Calculated properties

## Rh2Pt5 (C2/m), (0 0 1) face, 12.2-Å-thick slab
r2SCAN meta-GGA results
surface energy σ: 2.22 J/m²